Calculated properties

We ran DFT (r2SCAN) on Hf2Zr2C3 (C2/c) and found that its modulus of rigidity (G) is 137 GPa and its Young's modulus (Y) is 328 GPa.